| Crystal | Space group | Theory | Volume [Å³ per atom] |
|---|---|---|---|
| Ta5W3 | Im-3m | PET-OMat-S (machine-learned potential) | 17.4 |